Crystal	Case	Functional	Remark	A<sub>iso</sub>(⁸⁹Y) [MHz]	Anisotropic ⁸⁹Y hyperfine parameter b (A∥ = a + 2b) [MHz]
cubic Y<sub>2</sub>O<sub>3</sub>	Zr atom occupying an Y lattice site, charge 0, spin 1/2, on the Y site with 6 O at a mean 2.28 Å, about C3 symmetry, nucleus: Y with 6 O at 2.25 to 2.33 Å, 3.52 Å from the atom with the most spin, mean of 3 alike	r²SCAN on HSE06 geometries	hardly checked against measurements for such a metal; the isotropic part lacks core polarization	-4.47	0.10